DFT (PBEsol) predicts that a random distribution of iridium vacancies in hexagonal Al3Ir in P63/mmc, no. 194 (6.2 defects per 100 lattice sites, i.e. 25% of the Ir sublattice) (remark: the perfect host distorts too; many defects may have changed form on relaxing) has a typical distance from Ir to the nearest Ir of 4.13 Å, a typical distance from Ir to the nearest Al of 2.47 Å and a typical distance from Al to the nearest Al of 2.65 Å. DFT (PBEsol) predicts that Ir35Al65 in the amorphous state (structure obtained by quenching the liquid) (remark: a learned potential made the glass) has a typical distance from Ir to the nearest Ir of 2.93 Å, a typical distance from Ir to the nearest Al of 2.46 Å and a typical distance from Al to the nearest Al of 2.68 Å.